Computed values

Rh/Rh(111), single adatom at a B-type step with alternating Rh and Al edge atoms by transition-state theory on RPBE with PBEsol's prefactor (remark: the same calculation in r2SCAN+rVV10 missed its lab check on barriers; the adatom is metastable, as it's lower once it enters or rearranges the surface; the added element's arrangement is assumed) => hop-over (roll-over) step-descent rate per path at 25 °C 10 s⁻¹, hop-over (roll-over) step-descent rate per path at 100 °C 1900 s⁻¹, hop-over (roll-over) step-descent rate per path at 250 °C 760000 s⁻¹, hop-over (roll-over) step-descent rate per path at 400 °C 2.1e+07 s⁻¹
one adsorbed Cu atom at an A-type step (square microfacet) of Cu(111) with an alternating Cu–Co step edge by transition-state theory on PBEsol (remark: the same calculation in r2SCAN+rVV10 missed its lab check on barriers; the added element's arrangement is assumed) => hop-over (roll-over) step-descent rate per path at 25 °C 750 s⁻¹, hop-over (roll-over) step-descent rate per path at 100 °C 59000 s⁻¹, hop-over (roll-over) step-descent rate per path at 250 °C 8.7e+06 s⁻¹, hop-over (roll-over) step-descent rate per path at 400 °C 1.4e+08 s⁻¹
single adsorbed Ru atom at a B step on Ru(0001) with a triangular microfacet and an ordered Al in every third edge site by transition-state theory on RPBE with PBEsol's prefactor (remark: the same calculation in r2SCAN+rVV10 missed its lab check on barriers; functionals disagree on its spin; the added element's arrangement is assumed) => hop-over (roll-over) step-descent rate per path at 25 °C 5.0 s⁻¹, hop-over (roll-over) step-descent rate per path at 100 °C 1100 s⁻¹, hop-over (roll-over) step-descent rate per path at 250 °C 540000 s⁻¹, hop-over (roll-over) step-descent rate per path at 400 °C 1.7e+07 s⁻¹
Ir/Ir(111), single adatom at a B-type step with alternating Ir and Ni edge atoms by transition-state theory on RPBE with PBEsol's prefactor (remark: the same calculation in r2SCAN+rVV10 missed its lab check on barriers; the adatom is metastable, as it's lower once it enters or rearranges the surface; the added element's arrangement is assumed) => hop-over (roll-over) step-descent rate per path at 25 °C 0.00087 s⁻¹, hop-over (roll-over) step-descent rate per path at 100 °C 1.1 s⁻¹, hop-over (roll-over) step-descent rate per path at 250 °C 3400 s⁻¹, hop-over (roll-over) step-descent rate per path at 400 °C 300000 s⁻¹
lone molybdenum adatom at a close-packed step on Mo(110) whose edge has silver in every second site by transition-state theory on r²SCAN+rVV10 (remark: this method missed its lab check on barriers; the adatom is metastable, as it's lower once it enters or rearranges the surface; the slab's magnetism may be an artefact; the added element's arrangement is assumed) => hop-over (roll-over) step-descent rate per path at 25 °C 5.3e-21 s⁻¹, hop-over (roll-over) step-descent rate per path at 100 °C 2.4e-14 s⁻¹, hop-over (roll-over) step-descent rate per path at 250 °C 9.7e-07 s⁻¹, hop-over (roll-over) step-descent rate per path at 400 °C 0.016 s⁻¹